Calculated properties

Q: What does PBEsol give for a neutral native Cs interstitial in tetragonal ordered Cs₀.₅Rb₀.₅H in P4/mmm (32 atoms/cell)?
A: The total magnetic moment per cell is 0.969 μB and the highest spin moment of any atom is 0.060 μB.

Q: What does PBEsol give for a neutral missing F atom (site 1 of 3) in monoclinic BaTiF₅ in C2/c (42 atoms/cell)?
A: The total magnetic moment per cell is 7 μB and the highest spin moment of any atom is 0.857 μB.